Simulation summary

According to HSE06 on r2SCAN+rVV10 geometries, a free-standing (100) film of 6 cation layers cut from monoclinic (P21/c) HfO2 (with 1 × (O replaced by 2 F) on each face per 27 Å² cell) (remark: this method missed its lab check; the k-mesh can miss a band edge) has an ionization energy from the bulk VBM averaged over both surfaces of 9.93 eV.
At the DFT (r2SCAN) level, an O atom (bonded to 1 In, 2 Ga and 1 Zn; 2.84 Å from the defect) at an O vacancy holding one H (charge -1; as H on metal; the missing O was bonded to 2 In, 1 Ga and 1 Zn; nearest metals Zn at 1.7 Å, Ga at 1.7 Å, In at 2.0 Å, In at 2.3 Å and Zn at 3.2 Å) in a-InGaZnO4 obtained at a quenching rate of 3 K ps⁻¹ (remark: not checked against measurements; a learned potential made the glass; it may ionize in a larger cell; metals trap two of the electrons, and in HSE06 such forms are almost never as stable as charge +1; without the cell's charged background, about 0.2 eV higher per unit of positive charge; with the core hole its sign may differ) shows a ΔE_B(O 1s, initial state) with respect to the pristine-film O average of 0.75 eV and an initial-state contribution to the O 1s binding energy shift, referenced to the same atom with no defect present of 0.11 eV.
According to r2SCAN+rVV10, ZrO2 (Pca2₁) doped with Ce at 6.25% of the cation sublattice ((111) thin film under +2% biaxial strain, one quasirandom Zr30Ce2O64 supercell) (remark: not checked against measurements) has a mean static relative permittivity at constant strain of 29.3, an out-of-plane static relative permittivity of the film, strain-clamped of 28.3, a mean high-frequency relative permittivity of 5.17, a static relative permittivity ε_r along the long axis a at constant strain of 23.4, a static dielectric tensor component ε_22 at constant strain of 31.2 and a static dielectric constant parallel to the polarization axis c at constant strain of 33.2.
According to PBE0-D3(BJ)/SMD//B3LYP-D4, the aqueous oxidation of the Si-Ge bond of Si(OSiH3)3-GeH3 (a cluster model of SiGe under its native oxide) by H2O2 (3 further explicit waters, etchant at 1 mol/L, multistep oxidation) (remark: this method missed its lab check; the change with temperature is unreliable; ωB97M-V's barriers for Ge and SiGe are far above those from measured etch rates) has a log10(k_Eyring/s⁻¹) per bond at 80 °C with 1 mol/L etchant of -4.4.
At the DFT (r2SCAN) level, an O atom (bonded to 2 In and 2 Zn; 3.58 Å from the defect) at an O vacancy holding one H (charge +1; as H on metal; the missing O was bonded to 2 In and 2 Zn; nearest metals Zn at 1.9 Å, In at 2.0 Å, In at 2.2 Å, Zn at 2.4 Å and Zn at 3.0 Å) in amorphous 5:1:6 indium-gallium-zinc oxide (remark: such values missed their lab check; a learned potential made the glass) shows an oxygen-17 quadrupolar coupling C_Q of 2.25 MHz and a quadrupolar asymmetry parameter η_Q of 0.81.
According to r2SCAN+rVV10, the reaction SiMe3(NMe2) → SiMe3* + NMe2* (dissociative adsorption) on wurtzite-structured ZnO(10-10) with no adsorbates (1.34 nm² surface cell) has a ZPE shift of the forward reaction barrier, from the adsorbed state of -0.03 eV, a zero-point vibrational contribution to the energy of the activated complex, relative to the separated reactants of -0.03 eV and a ΔE_ZPE of adsorption, prior to reaction of 0.00 eV.
At the rev-vdW-DF2//r2SCAN+rVV10 level, the reaction [C2H3O2]* + Mo(C6H6)2 → [C2H3O2]Mo(C6H6)* + C6H6 at a full inhibitor layer of acetic acid (bound by AcOH → C2H3O2* + ½ H2; 5.6 per nm²), less one molecule per cell, on TiN (100), bare (1.78 nm² supercell) (remark: not checked against measurements; a structure isn't fully relaxed; its electronic state is in doubt) shows a reaction energy with the products still adsorbed, referenced to the separated reactants of -0.95 eV.
At the DFT (r2SCAN) level, silver interstitial in amorphous Ti47N33O20 (starting positions at the largest voids, after relaxation, mean over sites) (remark: a learned potential made the glass) shows a net atomic charge of Ag from Bader analysis, saddle point of the easiest hop of 0.17 e, a Bader atomic volume of Ag at the saddle point of the lowest-barrier jump of 17.9 Å^3, a local magnetic moment of Ag at the transition state of the lowest-barrier jump of 0.0 μB and a d_NN(Ag) at the saddle point of the lowest-barrier hop of 2.15 Å.
According to DFT (PBEsol), the band of the rock of GeH3 bonded to Si (mixed with the motion of the slab's own bonds; 4 modes per cell) at the reacting site after the step Ge2H6(g) → GeH3* + GeH3* (at the two atoms of one dimer (bare Si and bare Si)) on otherwise H-covered Si0.25Ge0.75(001)-2×1 (2.5 nm² cell) (remark: not checked against measurements; the product may have lower forms) has an integrated IR absorption intensity per cell, polarised along the surface normal of 0.6 km/mol.
According to scalar-relativistic PBE0, a two-atom system of uncharged Mg and Ir in free space (lowest state found, referenced to the free atoms) (remark: not checked against measurements; lacks spin-orbit coupling, which matters here) has an interaction energy at a separation of 0.9 Å of 168.8 eV, an interaction energy at a separation of 1 Å of 106.1 eV, an interaction energy at a separation of 1.1 Å of 66.97 eV, an interaction energy at a separation of 1.2 Å of 42.76 eV, an interaction energy at a separation of 1.3 Å of 27.57 eV and an interaction energy at a separation of 1.4 Å of 17.79 eV.
According to r2SCAN-D4//ωB97X-D3(BJ), the gas-phase ion-pair formation e⁻ + InMe2(NH2) → InMe2⁺ + NH2⁻ + e⁻ (remark: not checked against measurements) has a thermochemical reaction threshold ΔE(0 K) of 8.41 eV.
According to r2SCAN+rVV10, the band of the bend of GeH bonded to three Si (2 modes per cell) at the reacting site after the step Cl* + H* → HCl(g) (with one atom from each of two neighbouring top atoms that aren't dimerised (SiH-Cl and GeH-H); each site atom also has an outer H) on otherwise H-covered Si(001)-2×1 (2.4 nm² cell) (remark: the product may have lower forms) has a harmonic wavenumber of the lowest mode in the band of 561 cm-1 and a position of the band's highest-lying mode in the harmonic approximation of 570 cm-1.
At the RPBE ΔSCF on r2SCAN+rVV10 geometries level, a C atom (bonded to H, 2 C and Ir, and to Ir of the surface) of intact adsorbed (1,3-cyclohexadiene)(methylcyclopentadienyl)iridium on Ir(111), with a quarter layer of O in fcc hollows (2×2) (coverage 0.98 per nm²) (remark: not checked against measurements) shows a core-level C 1s binding-energy shift (relative to C bonded to H, 2 C and Ir in gaseous Ir(MeCp)(chd), 1.43, 1.44 and 2.19 Å from its heavy neighbours, after adding the adsorbate-free surface's work function) of 0.55 eV.
According to harmonic transition-state theory on rev-vdW-DF2, the reaction NH* + O* → OH* + N* on Al/Ir-terminated IrAl(110) (remark: this method missed its lab check on barriers) has a common logarithm of the rate constant of the forward reaction in s⁻¹ per site, at 200 °C and unit coverages of -2.7, a common logarithm of the rate constant of the forward reaction in s⁻¹ per site, at 300 °C and unit coverages of 0.0, a common logarithm of the rate constant of the forward reaction in s⁻¹ per site, at 400 °C and unit coverages of 2.0 and a log10 of the reverse rate coefficient in s⁻¹ per surface site at 300 °C, for unit coverages of the reacting species of 6.4.
According to r2SCAN+rVV10, polar orthorhombic (Pca21) HfO2 with Ti on 6.25% of the cation sites ((111) film at +3% biaxial strain, one quasi-random Hf30Ti2O64 cell, uniform polarization reversal with the polar and spacer layers swapping roles) has a saddle-point volume per cation site of 35.06 Å^3 and a calculated VBM–CBM gap (at the transition state) of 3.80 eV.
According to transition-state theory on r2SCAN+rVV10, the reaction [C5H14NSi]* + TaCl5 → Cl* + [C5H14NSi]TaCl4* at a full inhibitor layer of (dimethylamino)trimethylsilane (bound by SiMe3(NMe2) → SiC5H14N* + ½ H2; 2.0 per nm²) on W (110), bare (1.48 nm² slab cell, gas phase at 10 Pa) (remark: not checked against measurements; an unconfirmed saddle; its electronic state is in doubt; other bonds change too; the product can fall back, so it assumes a further step that takes 1 s; with estimated vibrations) has a log10 of the site-normalised net rate (s⁻¹) at 250 °C, parallel reactions not considered of -0.4, a log10 of the site-normalised net rate (s⁻¹) at 400 °C, parallel reactions not considered of -0.6 and a log10 of the site-normalised net rate (s⁻¹) at 550 °C, parallel reactions not considered of -2.1.